- RuCo5 (P2/m, No. 10): LDA density of states within about 0.2 eV of the Fermi energy 1.579 states/eV per atom, spin polarization near EF -29.25 %, largest local magnetic moment (spin contribution) 1.604 Bohr magnetons